DFT results

Compound; Space group; Functional; Cell volume per atom [Å³/atom]
ordered CsNa1.5Li0.5Sb0.5As0.5; No. 6; PBEsol+D3; 32.4